## IrLa2Si3 (space group P6/mmm, #191)
r²SCAN+rVV10 results
average volume per atom: 22 Å3/atom

## As25Ga27N2 (space group P1, #1)
HSE06 results
average volume per atom: 22 Å3/atom

## Cs4Se3Zn (space group P-1, #2)
r²SCAN+rVV10 results
average volume per atom: 42 Å3/atom

## YSb3Si4As16Te12 (space group P1)
r²SCAN results
average volume per atom: 33 Å3/atom